{"compound": "lanthanum oxide", "space_group": "P-3m1", "system": "A-type structure, in tension along [10-10], other stresses relaxed", "method": "DFT-r2SCAN", "distance between the La-O neighbours that the load stretches most (at 12.5% tensile strain) [Å]": 3.307, "distance between the La-O neighbours that the load stretches most (at 15% tensile strain) [Å]": 3.421, "distance between the La-O neighbours that the load stretches most (at 17.5% tensile strain) [Å]": 3.528, "distance between the La-O neighbours that the load stretches most (at 20% tensile strain) [Å]": 3.616, "distance between the La-O neighbours that the load stretches most (at 22.5% tensile strain) [Å]": 3.675, "distance between the La-O neighbours that the load stretches most (at 24% tensile strain) [Å]": 3.685}